Ta at the Σ3(110) twist GB in bcc Mo, Mo-site substitution, solute areal density 2.37 nm⁻² | PBEsol + Landauer transport (remark: the same calculation in r2SCAN missed its lab check on pure metals' clean boundaries; the solute hardly binds there; the solute's site lies off the boundary plane; may not be converged) | excess specific resistance relative to the clean boundary: 0.044 fΩ m² | area-specific resistance: 0.785 fΩ m² | mean electron reflection probability: 48.5 % | Landauer conductance per unit area: 0.6174 ×10¹⁵ S/m²